Simulation summary

| crystal | symmetry | case | functional | remark | result |
|---|---|---|---|---|---|
| amorphous Sb35Se65 | - | - | r²SCAN+rVV10 | - | electronic dielectric constant 9.89; static permittivity εs 23.0 |
| Br4 Eu1 K2 | Pbam | - | r²SCAN+U | - | Curie point 0.34 K; mean-field estimate of the ordering temperature 0.68 K; Weiss temperature θW 0.68 K; energy span of the magnon dispersion 0.11 meV; spin-wave stiffness coefficient 0.18 meV Å²; magnetic exchange stiffness (Aex) 0.00 pJ/m |
| NaLiCe2S4 | Imma | - | r²SCAN shifted to the HSE06 gap | - | na(589 nm) 2.20; refractive index nb at 589 nm 2.19; refractive index at 589 nm for light polarized along c 2.20 |
| Sc3Mg3Pt2Au | P-62m | 197Au Mössbauer spectrum | r2SCAN | - | Au quadrupole splitting 1.45 mm/s; gold electric field gradient (Vzz) 13.7 ×10²¹ V/m²; electric field gradient asymmetry η at the gold nucleus 0.00 |
| Au4 In5 Sr2 | Immm | - | r2SCAN | - | gold electric field gradient (Vzz) -13.1 ×10²¹ V/m²; electric field gradient asymmetry η at the gold nucleus 0.15 |
| Ge4 Ir1 La2 Pt3 | P-4m2 | iridium-193 Mössbauer spectra | r2SCAN | - | Ir quadrupole splitting -2.01 mm/s; iridium electric field gradient (Vzz) -13.0 ×10²¹ V/m²; electric field gradient asymmetry η at the iridium nucleus 0.00 |
| Pu3 Rb4 S8 U1 | R-3m | - | r²SCAN+rVV10 | - | ⟨q_Bader⟩(Rb) 0.79 e; ⟨q_Bader⟩(U) 1.99 e; ⟨q_Bader⟩(Pu) 1.79 e; ⟨q_Bader⟩(S) -1.32 e |
| Br1 Mn1 O2 Sr1 | Cmcm | - | r²SCAN with spin–orbit coupling | - | mL(Mn) with spins along the a direction -0.001 μ_B |
| Ba2 Cu1 Sr1 | Cmcm | - | r²SCAN+rVV10 | - | barium electric field gradient (Vzz) 2.49 ×10²¹ V/m²; electric field gradient asymmetry η at the barium nucleus 0.17; magnitude of the Ba quadrupole coupling constant 14.2 MHz; highest Ba NQR frequency 7.13 MHz; strontium electric field gradient (Vzz) 3.41 ×10²¹ V/m²; electric field gradient asymmetry η at the strontium nucleus 0.48 |
| Co2 Mo1 Pt1 | I-4m2 | - | r2SCAN | - | platinum electric field gradient (Vzz) -4.80 ×10²¹ V/m²; electric field gradient asymmetry η at the platinum nucleus 0.00 |
| rhombohedral Bi2GeTe4(0001) on hexagonal AlN(11-20) | - | - | r²SCAN+rVV10 with HSE06 band edges | this method missed its lab check | conduction band offset Ec(Bi2GeTe4) − Ec(AlN) -4.21 eV |
| Cs2 Hg1 Se4 Zn2 | C2/m | - | r²SCAN+rVV10 | - | mercury electric field gradient (Vzz) 45.9 ×10²¹ V/m²; electric field gradient asymmetry η at the mercury nucleus 0.07 |